MnVAsP [P3m1] was studied in rSCAN (remark: doubtful), where its N(E) within ~0.2 eV of E$_{F}$ equals 0.480 states/eV per atom, its ⟨v$_{F}$⟩ equals 3.138 10⁵ m/s, its spin polarization P close to the Fermi level equals -26.02 % and its maximum atom-resolved spin moment equals 2.590 μB.

MoSi2-type Au$_{2}$Al [I4/mmm] (P = 16 GPa) was studied in GGA-PBEsol, where its N(E) within ~0.2 eV of E$_{F}$ equals 0.223 states/eV per atom and its ⟨v$_{F}$⟩ equals 11.67 10⁵ m/s.

Within GGA-PBE, Re$_{2}$AlB$_{2}$ [Cmmm] is found to have a N(E) within ~0.2 eV of E$_{F}$ of 0.305 states/eV per atom.

Within PBE+D3(BJ), CuGaSSe [P-6m2] is found to have a N(E) within ~0.2 eV of E$_{F}$ of 0.416 states/eV per atom.

A sheet of MoSeTe (+4.5% biaxial strain in its plane) was studied in GGA-PBE (remark: doubtful), where its N(E) within ~0.2 eV of E$_{F}$ equals 0.283 states/eV per atom.

Within SCAN, ordered PtGe$_{0.25}$Si$_{0.75}$ [R3] (in the unit cell of Ni$_{4}$GeSi$_{3}$) is found to have a N(E) within ~0.2 eV of E$_{F}$ of 0.233 states/eV per atom.

NaMnAs [P4/nmm] (in the unit cell of NaMnP) was studied in GGA-PBE, where its N(E) within ~0.2 eV of E$_{F}$ equals 0.570 states/eV per atom, its spin polarization P close to the Fermi level equals 13.83 % and its maximum atom-resolved spin moment equals 1.745 μB. Experimentally, unstrained NaMnAs (PbFCl type, P4/nmm) has an ordered moment of 4.01 μB (for Mn, extrapolated to 0 K).

Within GGA-PBEsol, face-centered cubic Cu (biaxial ε$_{∥}$ = -1.5%, (110) plane) is found to have a N(E) within ~0.2 eV of E$_{F}$ of 0.306 states/eV per atom and a ⟨v$_{F}$⟩ of 10.74 10⁵ m/s.

Within AM05, Ti4Co5Ni [P4/mmm] (+1% biaxial strain in the (110) plane) is found to have a N(E) within ~0.2 eV of E$_{F}$ of 1.276 states/eV per atom and a maximum atom-resolved spin moment of 0.002 μB.

ReWS$_{3}$Te [P3m1] was studied in LDA, where its N(E) within ~0.2 eV of E$_{F}$ equals 0.439 states/eV per atom.

Within r²SCAN+D3(BJ), MgPb [P4/mmm] ((001)-plane biaxial strain: +3.6%, cell clamped out of plane) (remark: doubtful: it relaxed to a cell whose proportions differ from the given one's by over 8%) is found to have a N(E) within ~0.2 eV of E$_{F}$ of 0.417 states/eV per atom, a ⟨v$_{F}$⟩ of 12.79 10⁵ m/s, a strain energy of 19.36 meV/atom and a mean biaxial stress (tension positive) of 3.169 GPa.

Within rev-vdW-DF2, Hf$_{3}$V$_{2}$N$_{5}$ [R-3m] (biaxial ε$_{∥}$ = +1%, (0001) plane) is found to have a N(E) within ~0.2 eV of E$_{F}$ of 0.505 states/eV per atom.

Within WC, L10 TiGa [P4/mmm] (+1.6% biaxial strain in the (001) plane) is found to have a N(E) within ~0.2 eV of E$_{F}$ of 0.714 states/eV per atom and a ⟨v$_{F}$⟩ of 4.182 10⁵ m/s.

Within TPSS, P [Cmce] is found to have a N(E) within ~0.2 eV of E$_{F}$ of 0.035 states/eV per atom.

Within GGA-PBEsol, Pd [Fm-3m] is found to have a N(E) within ~0.2 eV of E$_{F}$ of 2.134 states/eV per atom and a ⟨v$_{F}$⟩ of 2.932 10⁵ m/s.

CuIn$_{2}$ [Fm-3m] was studied in AM05, where its N(E) within ~0.2 eV of E$_{F}$ equals 0.335 states/eV per atom and its ⟨v$_{F}$⟩ equals 12.82 10⁵ m/s.